First-principles data

At the revTPSS level, Ti6TaNbSi8 in Cmmm (remark: doubtful: it includes the strain energy of another functional's geometry) shows an enthalpy of mixing ΔH_mix from the Pmmm end members Ti3TaSi4 and Ti3NbSi4 of 0.024 meV per atom.